Computed values

- monoclinic K2PbZrS4 (P2/m, no. 10): r2SCAN+rVV10 electric field gradient (EFG) V_zz at lead nuclei 6.93 ×10²¹ V/m², asymmetry parameter η of the Pb EFG tensor 0.45, electric field gradient (EFG) V_zz at zirconium nuclei -8.04 ×10²¹ V/m², asymmetry parameter η of the Zr EFG tensor 0.36, Zr quadrupolar coupling magnitude 34.2 MHz, highest zero-field quadrupole resonance frequency of the Zr nuclei 10.0 MHz
- tetragonal ScFeCoB2 (I-4m2, no. 119): r²SCAN elastic stiffness constant C11 309 GPa, elastic stiffness constant C12 224 GPa, elastic stiffness constant C13 117 GPa, elastic stiffness constant C33 371 GPa, elastic stiffness constant C44 151 GPa, elastic stiffness constant C66 174 GPa
- trigonal Ta4Ga2CN (P-3m1, no. 164): r²SCAN (remark: metallic, and in good metals electrons carry most of the heat) Pugh's ductility index (B/G) 1.93, speed of longitudinal sound waves 5.33 km/s, transverse sound velocity 2.95 km/s, mean acoustic wave velocity 3.29 km/s, Debye temperature 407 K, theoretical minimum κ_L 1.1 W/(m·K)
- C6H6N2OS2 (P21): r2SCAN+rVV10 shifted to the HSE06 gap n (E ∥ b, λ = 589 nm) 1.83, refractive index at 49° from [001] at a wavelength of 589 nm 1.88, RI at 589 nm (vibration direction 22° from a) 2.42
- orthorhombic Y2ScRh3 (Cmmm, no. 65): r²SCAN bare Drude plasma energy 4.53 eV, lowest principal unscreened plasma frequency 4.14 eV, ħω of the lowest plasmon 11.30 eV, −Re(ε)/Im(ε) at a wavelength of 633 nm 0.43, opaque-surface solar absorptance α_sol 41 %, T_lum (film thickness 10 nm) 45 %
- tetragonal Y4Ag3Au (P4/mmm, no. 123): r²SCAN worst-axis resistivity scaling figure of merit ρ_0 × λ 15.0 ×10⁻¹⁶ Ω m²
- hexagonal ScCu2Ga (P6_3/mmc, no. 194): r²SCAN shear modulus μ 59.2 GPa, Young's modulus 152 GPa, Poisson ratio 0.28, mass per unit volume 6.65 g cm⁻³, B 115 GPa, A^U 0.09
- triclinic C20H30Cl2O2P2Pt (P-1, no. 2): r2SCAN+rVV10 K_0 11 GPa